First-principles data

With PBE0, we obtain for Cu4In2Al2S6TeSe (space group P1, triclinic) (remark: doubtful: it includes the strain energy of another functional's geometry) an energy of mixing from Cu2InAlS3Se and Cu2InAlS3Te in the P1 structure of 3.008 meV/atom.